compound	space group	functional	result
Ra2PdO4	I4/mmm, no. 139	r2SCAN	resistivity–mean free path product along the worst axis 234 ×10⁻¹⁶ Ω m²
CsTl2CdF5	Immm, no. 71	r2SCAN	EFG Vzz (Cs) 7.68 ×10²¹ V/m²; ηQ(Cs) 0.15; magnitude of the Cs quadrupole coupling constant 0.637 MHz; highest pure quadrupole resonance frequency of cesium 0.136 MHz; EFG Vzz (Tl) -7.38 ×10²¹ V/m²; ηQ(Tl) 0.73